h-BN (P63/mmc), Ti on B's site by HSE (remark: less sure for a partly filled d or f shell; the host's gap may be too narrow; this method missed its lab check) -> charge-state transition level (+1/0) referenced to the VBM 3.11 eV, charge-state transition level (+1/0) under the CBM 2.41 eV, charge-state transition level (0/−1) referenced to the VBM 4.52 eV, charge-state transition level (0/−1) under the CBM 0.99 eV
orthorhombic CaAuCd (Pnma), geometry optimized at the r²SCAN level, axis convention b < a < c by PBEsol + Boltzmann transport with a constant mean free path (remark: the same calculation in r2SCAN missed its lab check) -> Hall carrier density at 295 K from the absolute value of the average Hall coefficient 8.08 ×10²² cm⁻³, Hall-effect mobility at 295 K per nm of carrier mean free path 0.463 cm² V⁻¹ s⁻¹
amorphous In-Ga-Zn-O (In:Ga:Zn = 1:3:6), O vacancy (charge +1; the missing O was bonded to 4 Zn; nearest metals Zn at 1.9 Å, Zn at 2.0 Å, Zn at 2.8 Å, Zn at 2.9 Å and Zn at 3.2 Å) by HSE06 on r²SCAN geometries (remark: not checked against measurements; a learned potential made the glass; this form is never the stable one in HSE06) -> overall ESR hyperfine broadening from In, Ga and H nuclei (standard deviation σ) 3.1 mT, overall ESR hyperfine broadening from In, Ga and H nuclei (standard deviation σ, single dominant nucleus excluded) 2.5 mT, normalized participation ratio of the spin density (~150-atom cell) 0.043
atomic N adsorbed on clean Ru(0001), 0.99 adsorbates per nm² by r²SCAN+rVV10 -> closest bonding distance of adsorbate N to surface Ru 1.91 Å
monoclinic ScAl7N8 (Cm), cobalt substituting for aluminum, ordered compound, not a random alloy, Wyckoff site 2a, 4 × N at d_avg = 1.91 Å by DD-RSH-CAM (remark: this method missed its lab check on levels) -> PL band width W(300 K) for electron capture by the 0 state 0.63 eV
the reaction MoOCl4* → MoCl4* + O* on Si-terminated hexagonal MoSi2(10-11) by RPBE//rev-vdW-DF2 (remark: this method puts whole depositions too far uphill; the surface itself rearranges) -> reaction energy at infinite separation of the adsorbed species -0.10 eV
reaction Si2H5Cl(g) + e⁻ → Si2H5⁺(g) + Cl(g) + 2e⁻, parent molecule: chlorodisilane by PBE0-D3(BJ)//ωB97X-D3(BJ) (remark: not checked against measurements) -> E_th (thermochemical, 0 K) 12.16 eV
tetragonal P4mm BaTiO3(001) ferroelectric capacitor with Cr(001) electrodes under short-circuit boundary conditions, 17 cation planes thick, ending in BaO, bcc Cr strained to fit the film, abrupt single-domain model, polarity named as it started, planes counted from the interface that the polarization points away from by r²SCAN+rVV10 (remark: not checked against measurements; the film lost most of its polarization as it relaxed) -> avg. cation Bader charge, cation plane no. 7 1.56 e, avg. cation Bader charge, cation plane no. 8 2.26 e, avg. cation Bader charge, cation plane no. 9 1.55 e, avg. cation Bader charge, cation plane no. 10 2.25 e, avg. cation Bader charge, cation plane no. 11 1.55 e, avg. cation Bader charge, cation plane no. 12 2.25 e